Computed values

crystal  case  theory  remark  energy of mixing from HgGeCl6 and HgGeBr6 as such sheets [meV/atom]
HgGeBrCl5  isolated sheet  DFT-PBEsol  doubtful: the cell and its end members may not have kept one structure  -1.329